Zr6Co4AgAu in I4/mmm by DFT-PBEsol → formation energy referenced to the P4/mmm phases of Zr3Co2Au and Zr3Co2Ag -4.418 meV atom⁻¹